When Eu2PrGa4Al7 in Immm is calculated with PBE+U, the volume is 20.7 Å³/atom.